Computed values

Formula & Symmetry & System & Method & Remark & Work function [eV] \\
\hline
BaLa$_2$Pt & R$\bar{3}$m & (11$\bar{2}$0) facet, 6.3 Å thick layer & r²SCAN+SOC & - & 2.66 \\
TiNb$_2$Si$_6$ & C222 & (001) facet, 13.1 Å thick layer & r²SCAN+SOC & - & 3.97 \\
IrO$_2$ & - & (100) thin film, thickness ≈ 9 Å, S substituted for the outermost O & r²SCAN & - & 5.51 \\
TaNbW2 & P4/mmm & (110) surface, 6.8 Å film & r²SCAN & - & 4.80 \\
Ba2SrAu6 & P6/mmm & (10-10) surface, 7.1 Å film & r²SCAN & - & 3.07 \\
Mn5Rh & P-62m & (10-10) surface, 11.3 Å film & HISS & - & 4.45 \\
BaAsF & Cmcm & (001) facet, 10.7 Å thick layer & r²SCAN & doubtful & 2.79 \\
LaCu$_2$GaSn & P4/nmm & (100) facet, 4.4 Å thick layer & r²SCAN+SOC & doubtful: the cells may differ in a second way, such as a distortion that only some of them made, so their differences needn't come from the stated change & 4.11 \\
Zr2Rh2Ag & P4/mbm & (100) surface, 7.5 Å film & PBEsol & - & 3.70 \\
Nb4Mo & I4/m & (110) surface, 15.4 Å film & HSE06 & - & 3.65 \\
Y$_5$Sc$_4$In$_4$ & I4/m & (101) facet, 4.4 Å thick layer & PBEsol & - & 2.73 \\
In6P2As3Sb & P2/m & (110) surface, 6.9 Å film & LDA & - & 4.67 \\
LaIrRhSnP & P4/nmm & (100) facet, 4.1 Å thick layer & HSE06 & - & 4.01 \\
Pt$_3$Ga & I4/mcm & (101) facet, 11.2 Å thick layer & PBEsol & - & 5.22 \\
MgZrPd$_2$ & P4/mmm & (110) facet, 9.1 Å thick layer & HSE06 & - & 3.87 \\
ScPd$_2$In$_7$ & I4/mmm & (100) facet, 9.0 Å thick layer & PBEsol & - & 4.37 \\